Calculated properties

hexagonal zinc metatitanate, vanadium atom occupying a Zn lattice site, site fraction 1/14 | PBEsol | net spin magnetisation per cell: 3 μ_B | maximum site-projected spin moment: 1.822 μ_B
Zn2GeSiN4 (I-4), In substituting for Ge, 1 in 4 | PBEsol | net spin magnetisation per cell: 0.998 μ_B | maximum site-projected spin moment: 0.109 μ_B
CdAl2S3Se (P1), P atom occupying a Se lattice site, site fraction 1/5 | PBEsol | net spin magnetisation per cell: 1 μ_B | maximum site-projected spin moment: 0.435 μ_B
CaPd12 (P6/mmm), Ni substituting for Pd (10-fold site), 1 in 36 | r²SCAN (remark: doubtful) | net spin magnetisation per cell: 4.501 μ_B
monazite lanthanum chromate(V), N atom occupying an O lattice site (site 1 of 4), site fraction 1/16 | r2SCAN+rVV10 | net spin magnetisation per cell: 3 μ_B | maximum site-projected spin moment: 0.807 μ_B
ordered Sn0.25Ge0.75Te (Pm), B atom occupying a Ge lattice site (site 2 of 3), site fraction 1/12 | LDA (remark: doubtful: the moment doesn't fit the electron count, so bands are partly filled on this k-mesh) | net spin magnetisation per cell: 0.670 μ_B | maximum site-projected spin moment: 0.075 μ_B
orthorhombic ZnSiN2 (Pna21), Ni substituting for Zn, 1 in 8 | PBEsol | net spin magnetisation per cell: 2 μ_B | maximum site-projected spin moment: 1.373 μ_B
cesium nickel fluoride (CsNiF3) (R3m), neutral Ni-site vacancy (site 2 of 2), supercell of 30 atoms | r2SCAN+rVV10 | net spin magnetisation per cell: 4 μ_B | maximum site-projected spin moment: 2.121 μ_B
LiYB4H16 (P-42m), neutral H vacancy (site 1 of 3), 44-atom cell | rev-vdW-DF2 | net spin magnetisation per cell: 1 μ_B | maximum site-projected spin moment: 0.289 μ_B
calcium copper oxide (CaCu3O4) (Cmmm), Sc atom occupying a Ca lattice site, site fraction 1/4 | HSE06 (remark: doubtful) | net spin magnetisation per cell: 3.91 μ_B | maximum site-projected spin moment: 0.648 μ_B
magnesium actinium rhenium oxide (MgAcReO6) (P312), neutral Re self-interstitial, supercell of 27 atoms | TM | net spin magnetisation per cell: 1 μ_B | maximum site-projected spin moment: 0.823 μ_B
intermetallic HfCrFeAl (F-43m), Os atom occupying a Fe lattice site, site fraction 1/8 | MS-PBEl (remark: doubtful) | net spin magnetisation per cell: 24 μ_B | maximum site-projected spin moment: 3.228 μ_B
beta-mercury sulfide (F-43m), Ti atom occupying a Hg lattice site, site fraction 1/27 | optPBE-vdW (remark: doubtful: the moment doesn't fit the electron count, so bands are partly filled on this k-mesh) | net spin magnetisation per cell: 0.666 μ_B | maximum site-projected spin moment: 0.442 μ_B
post-perovskite NaZnF3 (Cmcm), neutral H interstitial, 30-atom cell | mBJ (remark: doubtful) | net spin magnetisation per cell: 1 μ_B
WSi2O6 (C2/c), Fe atom occupying a W lattice site, site fraction 1/4 | r²SCAN | net spin magnetisation per cell: 4 μ_B | maximum site-projected spin moment: 3.874 μ_B
Ga3P2As (P3m1), Ge atom occupying a Ga lattice site (site 4 of 6), site fraction 1/18 | PBEsol (remark: doubtful) | net spin magnetisation per cell: 0.248 μ_B | maximum site-projected spin moment: 0.035 μ_B
barium yttrium gold oxide (Ba2YAuO6) (Fm-3m), neutral Y-site vacancy, supercell of 40 atoms | r²SCAN | net spin magnetisation per cell: 3 μ_B | maximum site-projected spin moment: 0.363 μ_B
Li2TlAlSe4 (I-4), neutral Al vacancy, 40-atom cell | PBEsol | net spin magnetisation per cell: 1 μ_B | maximum site-projected spin moment: 0.195 μ_B
Ag2HgSiS2Se2 (C2), Sb atom occupying a Se lattice site, site fraction 1/8 | PBEsol (remark: doubtful) | net spin magnetisation per cell: 0.327 μ_B | maximum site-projected spin moment: 0.063 μ_B
orthorhombic copper germanate (Pmma), Mg atom occupying a Cu lattice site, dopant: Mg, 12.5% | PBEsol+SOC (remark: not the ground state) | net spin magnetisation per cell: 4.912 μ_B | maximum site-projected spin moment: 0.564 μ_B | magnitude of the largest atomic orbital magnetic moment: 0.035 μ_B
strontium zirconium titanium oxide (Sr2ZrTiO6) (C2/m), neutral Sr-site vacancy, supercell of 30 atoms | r²SCAN | net spin magnetisation per cell: 2 μ_B | maximum site-projected spin moment: 0.224 μ_B
monoclinic lanthanum niobate, Ir atom occupying a Nb lattice site, site fraction 1/4 | PBEsol | net spin magnetisation per cell: 2 μ_B
Gd2O3 (Ia-3), Sr substituting for Gd (site 1 of 2), 1 in 16 | PBEsol | net spin magnetisation per cell: 104 μ_B | maximum site-projected spin moment: 6.829 μ_B
Cu3NbS3Se (R3m), Mg atom occupying a Cu lattice site, site fraction 1/12 | WC | net spin magnetisation per cell: 0.993 μ_B | maximum site-projected spin moment: 0.271 μ_B
La4MnOSe6 (P6_3mc), Hf atom occupying a La lattice site (site 1 of 2), site fraction 1/8 | mTASK | net spin magnetisation per cell: 9 μ_B | maximum site-projected spin moment: 4.557 μ_B
chalcopyrite zinc tin arsenide, Ta atom occupying a Zn lattice site, site fraction 1/8 | r2SCAN+D3(BJ) (remark: doubtful: the moment doesn't fit the electron count, so bands are partly filled on this k-mesh) | net spin magnetisation per cell: 1.667 μ_B | maximum site-projected spin moment: 0.750 μ_B
K2NiPbN6O12 (Fm-3), C atom occupying a N lattice site, site fraction 1/12 | r²SCAN | net spin magnetisation per cell: 3 μ_B | maximum site-projected spin moment: 1.514 μ_B
magnesium orthovanadate (Mg3V2O8) (Cmce), Ag atom occupying a Mg lattice site (site 2 of 2), site fraction 1/6 | LDA | net spin magnetisation per cell: 1 μ_B | maximum site-projected spin moment: 0.400 μ_B
MgAg2GeS4 (Pmn2_1), Sb atom occupying a Ge lattice site, site fraction 1/4 | PBEsol | net spin magnetisation per cell: 0.926 μ_B | maximum site-projected spin moment: 0.133 μ_B
thortveitite-type scandium disilicate, Cu atom occupying a Si lattice site, dopant: Cu, 16.7% | SOGGA | net spin magnetisation per cell: 3 μ_B | maximum site-projected spin moment: 1.039 μ_B
francium manganese oxide (Fr3MnO4) (Imm2), Cl atom occupying an O lattice site (6-fold site), site fraction 1/16 | N12 | net spin magnetisation per cell: 9 μ_B | maximum site-projected spin moment: 2.379 μ_B
ZrVO4F (C2/m), neutral Zr-on-V antisite, 28-atom cell | MS-B86bl | net spin magnetisation per cell: 1 μ_B | maximum site-projected spin moment: 0.390 μ_B